Calculated properties

reaction Mo((CH3)3CN)2(N(CH3)2)2(g) + 2/3 (CH3)2NNH2(g) → Mo(s) + 8/3 CH3C(CH3)NH(g) + 5/3 HN(CH3)2(g) + CH3NCH2(g)
functional: optB88-vdW//rev-vdW-DF2
remark: this method missed its lab check, putting depositions too far uphill
ΔE_rxn (electronic): 2.03 eV
reaction free energy ΔG(T = 200 °C, p_i = 1 bar for each gas): -1.15 eV
reaction free energy ΔG(T = 300 °C, p_i = 1 bar for each gas): -1.76 eV
reaction free energy ΔG(T = 400 °C, p_i = 1 bar for each gas): -2.37 eV

reaction Ru(CH3)Cp(CO)2(g) + 5 NH3(g) → Ru(s) + 5 HCN(g) + 2 CO(g) + 7 H2(g) + CH4(g)
functional: RPBE//rev-vdW-DF2
remark: this method missed its lab check, putting depositions too far uphill
ΔE_rxn (electronic): 10.20 eV
reaction free energy ΔG(T = 200 °C, p_i = 1 bar for each gas): 2.56 eV
reaction free energy ΔG(T = 300 °C, p_i = 1 bar for each gas): 1.34 eV
reaction free energy ΔG(T = 400 °C, p_i = 1 bar for each gas): 0.12 eV

reaction IrCp(CO)2(g) + 29/2 H2O2(g) → Ir(s) + 7 CO2(g) + 17 H2O(g)
functional: RPBE//rev-vdW-DF2
remark: this method missed its lab check, putting depositions too far uphill
ΔE_rxn (electronic): -47.20 eV
reaction free energy ΔG(T = 200 °C, p_i = 1 bar for each gas): -52.68 eV
reaction free energy ΔG(T = 300 °C, p_i = 1 bar for each gas): -53.77 eV
reaction free energy ΔG(T = 400 °C, p_i = 1 bar for each gas): -54.83 eV

reaction 1/2 [RhCl(CO)2]2(g) + O2(g) → Rh(s) + 2 CO2(g) + 1/2 Cl2(g)
functional: RPBE//rev-vdW-DF2
remark: this method missed its lab check, putting depositions too far uphill
ΔE_rxn (electronic): -3.55 eV
reaction free energy ΔG(T = 200 °C, p_i = 1 bar for each gas): -3.97 eV
reaction free energy ΔG(T = 300 °C, p_i = 1 bar for each gas): -4.06 eV
reaction free energy ΔG(T = 400 °C, p_i = 1 bar for each gas): -4.14 eV

reaction Mo(N(CH3)2)4(g) + 2 SiH4(g) → MoSi2(s) + 4 CH3NCH2(g) + 6 H2(g)
functional: optB88-vdW//rev-vdW-DF2
remark: this method missed its lab check, putting depositions too far uphill
ΔE_rxn (electronic): 1.99 eV
reaction free energy ΔG(T = 200 °C, p_i = 1 bar for each gas): -3.18 eV
reaction free energy ΔG(T = 300 °C, p_i = 1 bar for each gas): -4.10 eV
reaction free energy ΔG(T = 400 °C, p_i = 1 bar for each gas): -5.02 eV